When Cs₂KBr₃ [P3̄m1] is calculated with LDA, the effective mass of electrons is 0.34 m0.
We ran rSCAN on zinc-blende magnesium selenide [F4̄3m] and found that its calculated direct gap Eg,dir is 3.302 eV. When it is measured, the band gap is 4.0 eV (zincblende).
When Hf2SnN MAX phase [P63/mmc] is calculated with MS-B86bl, the cell volume per atom is 16.5 Å3/atom.
We ran GFN1-xTB (tight binding) on SiGe [P-4m2] (+3% uniaxial strain along [100]) and found that its energy relative to the unstrained structure is 6.286 meV atom⁻¹ and its uniaxial stress (tension positive) is 2.811 GPa.
We ran PET-MAD-S 1.6 (machine-learned potential) on Zr₂GaSb₃ [P4̄m2] and found that its cell volume per atom is 22.7 Å3/atom.
We ran GGA-PBEsol on Mg₇HgO₈ [Pmmm] and found that its θD from the mean sound velocity is 624.6 K.
We ran r²SCAN on RbKAuSb [P2₁/m] and found that its formation energy per atom is -0.61 eV atom⁻¹.
When PbO2 [C2/m] (+3% uniaxial strain along [010]) is calculated with GGA-PBEsol, the minimum optical phonon frequency ω_min at the Γ point (imaginary modes negative) is 73.29 cm^-1.
We ran SOGGA on ZrV2CN2 [Imm2] (on the lattice of ZrNb2CN2) and found that its DOS near EF (about ±0.2 eV) is 0.716 states/eV per atom.
We ran HISS+SOC on Rb₂Ag₂HfS₄ [C222] and found that its cell volume per atom is 28.2 Å3/atom.
We ran r²SCAN on Ba₂Ca₄Sr₃Mg₃ [C2/m] and found that its formation energy per atom is -0.01 eV atom⁻¹.
We ran r²SCAN+rVV10 on Au2Bi2O2SSe [P4mm] and found that its cell volume per atom is 18.1 Å3/atom.
We ran HSE on AuCuCoSn [P3m1] (under 15 GPa) and found that its DOS near EF (about ±0.2 eV) is 0.255 states/eV per atom and its mean Fermi velocity ⟨vF⟩ is 6.767 10⁵ m/s.
We ran SOGGA on NaInS₂ [P3m1] and found that its static dielectric constant is 11.8.
We ran MACE-MPA-0 (machine-learned potential) on Ru₃Pt [Pm3̄m] and found that its minimum optical phonon frequency ω_min at the Γ point (imaginary modes negative) is 95.11 cm^-1.
We ran r²SCAN on ZrMoN [Pmn2₁] and found that its density is 8.091 g/cm3, its ⟨dNN⟩ is 2.146 Å, its lattice parameter along the a axis is 3.095 Å, its unit-cell edge length b is 5.391 Å, its cell length c is 4.950 Å and its average nearest-neighbor distance at the 3-coordinate Zr site is 2.235 Å.